Q: What does MACE-MPA-0 (machine-learned potential) give for La6CoRhC8 [P-1]?
A: The GH is 23.49 GPa, the VRH Young's modulus is 64.79 GPa, the highest Γ-point phonon frequency of the simulation cell is 1406 cm^-1, the La3CoC4–La3RhC4 mixing energy (C2/m endmembers as reference) is 1.094 meV atom⁻¹, the Poisson's ratio νH in the Hill approximation is 0.379 and the longitudinal wave speed cL in a polycrystal is 4.309 km s⁻¹.

Task: estimate the PET-OMAD-S (machine-learned potential) result for the (100) facet of Pt2Pd8Bi [C2/m] (film thickness 13.8 Å).
Answer: surface energy σ 2.12 J/m^2

Q: What does MACE-MPA-0 (machine-learned potential) give for the (11-20) facet of Y2CN2O2 [P-3m1] (film thickness 5.5 Å)?
A: The surface energy σ is 1.03 J/m^2.

Q: What does r2SCAN+rVV10+SOC give for a neutral Ga interstitial (Ga_i) in Pt3GaO8 [R-3m] (24-atom supercell)?
A: The electronic density of states near the Fermi level (within about 0.4 eV) is 0.341 states/eV per atom.

Task: estimate the MACE-MPA-0 (machine-learned potential) result for Mg2Au2Ag3 [C2/m].
Answer: volume per atom 18.1 A^3/atom

Q: What does PBE0 give for a vanadium-on-Si substitution in johannsenite (CaMnSi2O6) (1 of 8 replaced) (remark: not the ground state)?
A: The calculated largest eigenvalue gap in the neighborhood of the Fermi level is 3.402 eV, the calculated E_gap (HOMO-LUMO) is 3.402 eV, the total spin magnetic moment of the cell is 21 μB and the largest atomic spin magnetic moment is 4.399 μB.

Task: estimate the PET-MAD-S 1.6 (machine-learned potential) result for the (110) surface of ZrNH [F-43m] (5.3 Å film).
Answer: surface energy σ 1.69 J/m^2

Q: What does r2SCAN give for an Au-on-Cu substitution (AuCu) in Y2ScNiCu2Al3 [Amm2] (1 of 8 replaced)?
A: The electronic density of states near the Fermi level (within about 0.4 eV) is 0.601 states/eV per atom.

Task: estimate the PBEsol+DMFT result for MgLa2FeS6 [R-3].
Answer: maximum PM-phase persistent d-shell moment 1.673 μB and max. d-shell μ_inst 2.125 μB

Task: estimate the PBEsol result for Cd substituting for In (8-fold site) in Ca3Zn8In3 [C2/m] (1 in 6).
Answer: ΔE_sub 0.08 eV

Task: estimate the PBEsol result for a neutral Y vacancy in Mg3Y3PtCuZn [P3] (27-atom cell).
Answer: electronic density of states near the Fermi level (within about 0.4 eV) 0.772 states/eV per atom

Q: What does SevenNet-l3i5+D3(BJ) (machine-learned potential) give for Zr2N2O [I4/mmm]?
A: The GH is 29.37 GPa, the VRH Young's modulus is 82.56 GPa, the elastic modulus C11 is 161.6 GPa, the elastic modulus C12 is 125.5 GPa, the elastic modulus C13 is 131.0 GPa and the elastic modulus C33 is 244.9 GPa.